We ran rev-vdW-DF2 on SiHCH3* on Si-terminated Mo3Si(110) (remark: this method missed its lab check; some starts fell apart, so it may be short-lived) and found that its formation energy w.r.t. CH4(g) + SiH4(g) + H2(g) is -0.87 eV. We ran HSE06 on r2SCAN geometries on an In atom (neighbours O at 2.12, 2.17, 2.21, 2.32 and 2.35 Å; H at 1.87 Å; nearest metal Zn at 3.04 Å; 1.87 Å from the defect) at an O vacancy holding one H (charge 0; as H on metal; the missing O was bonded to 1 In, 1 Ga and 1 Zn; nearest metals In at 1.9 Å, Zn at 2.0 Å, Ga at 2.3 Å, In at 2.8 Å and In at 3.5 Å) in a-InGaZnO4 (remark: a learned potential made the glass; it may ionize in a larger cell; this form is never the stable one in HSE06) and found that its Ns↑ − Ns↓ in the atom's PAW sphere is 0.026 electrons, its p contribution to the atom's net spin in its projector augmented-wave (PAW) sphere is 0.022 electrons and its d spin density integrated over the atom's PAW sphere is 0.006 electrons. When *CH2C + *O → *CHC + *OH on Ir(111) is calculated with RPBE//rev-vdW-DF2, the ETS − EIS, with the reactants adsorbed separately as the initial state is 1.65 eV. When the gas-phase dissociative ionization e⁻ + Ni(CO)2(thf) → Ni(CO)2⁺ + THF + 2 e⁻ (thf: tetrahydrofuran) is calculated with ωB97M-V//ωB97X-D3(BJ) (remark: not checked against measurements; the double hybrid and the other functionals disagree), the thermochemical onset at 0 K is 7.94 eV. We ran r²SCAN on wurtzite Zn0.67Mg0.33O with Sr on 8.33% of the cation sites (stress-free, one quasi-random Zn28Mg16Sr4O48 cell) (remark: not checked against measurements) and found that its static dielectric tensor component ε11 = ε22 at constant strain (3 ∥ c) is 7.68 and its static dielectric tensor component ε33 at fixed strain is 8.93. We ran BEEF-vdW on rescaled rev-vdW-DF2 geometries on the Rh_Ru defect 1.3 Å beneath the Al-terminated (100) surface of RuAl (remark: the same calculation in rev-vdW-DF2 missed its lab check on pure metals) and found that its substitutional energy of Rh at the Ru site (μ_Rh and μ_Ru from the pure solids) is -0.82 eV and its segregation energy relative to the equivalent site 4.3 Å below the surface (negative if this site is favored) is 0.17 eV. When a bilayer of MoSSe (S-Mo-Se from the bottom) on WSe2 in AbA AbA stacking (sites lettered from the bottom, anions in capitals, strained to a common lattice) is calculated with r2SCAN+rVV10 (remark: not checked against measurements), the stacking energy relative to AbA BcB is 76.02 meV per unit cell, the vertical separation between the closest atomic planes of neighboring layers is 3.783 Å and the out-of-plane potential difference (top minus bottom, in vacuum) is 667.4 mV. When F on O's site in amorphous Ga-Zn oxide (Ga:Zn = 2:1) (charge -1, as a fluoride ion, with two electrons trapped near it, with F bonded to Ga at 1.86 Å, Zn at 2.25 Å) is calculated with r²SCAN (remark: a learned potential made the glass), the highest harmonic vibrational frequency of the defect atoms (host fixed) is 471 1/cm and the Bader partial charge on that fluorine is -0.80 e. We ran r2SCAN+rVV10 on one triplet O2 molecule in amorphous SiO2 of ordinary density, built by bond switching (at one cell's bottleneck, in a ring of 7 Si and 7 O atoms, centred 2.36 Å from the nearest atom of the undisturbed glass, closest contact O to O 2.48 Å) (remark: this method missed its lab check on average over such films; the glass is a bond-switching model; the search can miss sites where the gas takes an electron or reacts) and found that its ETS − E_gas for permeation (TS: highest point of the easiest path through the glass, gas: free-gas reference state) is 0.68 eV, its Ea for diffusion (highest transition state on the easiest route through the glass vs. the most stable site) is 0.98 eV and its change in the permeation barrier due to zero-point motion is 0.05 eV. We ran LDA on the Sr5Ti4O13 member of the Ruddlesden-Popper homologous series ((001) film at +2% biaxial strain, space group Cmc21, the ideal Ruddlesden-Popper cell's axes a ≤ b) (remark: not checked against measurements; the cell is polar, so this may be a frozen ferroelectric's response) and found that its ionic polarisation using formal charges is 16.1 μC/cm2. When the reaction Si-N + NH3 → Si-NH2 + H-N of one molecule with one Si-N bond in Hf2Si2O5N2 (amorphous) (at one 1.78 Å bond picked for a low transition state and for a low product, with the attacked Si bonded to 3 O and 1 N, and the leaving N to 3 Si at angles of 116° and 120° to the bond) is calculated with r2SCAN+rVV10 (remark: a learned potential made the glass; other bonds change too), the ZPE-corrected minus uncorrected reaction energy (both measured from the free gas and the empty glass) is 0.13 eV. We ran HSE06 on r2SCAN+rVV10 geometries on a 5-layer stack of WS2 in AbA BcB CbC AcA CaC stacking (sites labeled bottom to top, uppercase for anions and lowercase for cations) (remark: not checked against measurements) and found that its conduction band minimum at K relative to the top vacuum level is -3.803 eV, its share of the CBM partial charge density in layer 1 from the bottom is 0.00 %, its share of the CBM partial charge density in layer 2 from the bottom is 0.00 %, its share of the CBM partial charge density in layer 3 from the bottom is 0.00 %, its share of the CBM partial charge density in layer 4 from the bottom is 100 % and its share of the CBM partial charge density in layer 5 from the bottom is 0.00 %. We ran detailed balance with unit sticking on rev-vdW-DF2 on NH3 adsorbed on Si-terminated Mo5Si3(110) (remark: this method missed its lab check on binding energies) and found that its log10 of the thermal desorption rate constant k_des in s⁻¹ at 200 °C is 6.7, its log10 of the thermal desorption rate constant k_des in s⁻¹ at 300 °C is 8.2 and its log10 of the thermal desorption rate constant k_des in s⁻¹ at 400 °C is 9.2. When Ru(CO)4(ads) → Ru(CO)3(ads) + CO(ads) on H-covered Ru(0001), initial H coverage 3.9 atoms nm⁻² (surface cell area 1.02 nm²) is calculated with rev-vdW-DF2 (remark: this method missed its lab check on clean surfaces' barriers; the search may have missed a lower arrangement of the layer; an earlier saddle may be higher), the transition-state energy relative to the gas-phase reactant is -3.81 eV. We ran HISS on beryllium substituting for carbon in 4H-SiC (space group P63mc) (quasi-cubic C site, spin moment 1 μB in charge state +3 and 0 μB in charge state +2) (remark: it has rearranged away from the named sites; a lower electronic state was found; from an extrapolated curve; such barriers missed their lab check, and real ones can be far lower) and found that its classical e⁻ capture barrier (CCD curve crossing, q_initial = +3) is 0.85 eV. When the reaction BC* → B* + C* on Al/Ir-terminated IrAl(110) is calculated with harmonic transition-state theory on rev-vdW-DF2 (remark: this method missed its lab check on barriers), the log10(kf/s⁻¹) at 200 °C is -0.1, the log10(kf/s⁻¹) at 300 °C is 2.3, the log10(kf/s⁻¹) at 400 °C is 3.9 and the log10 of the backward rate constant in site⁻¹ s⁻¹ at 300 °C and unit coverages is 3.7.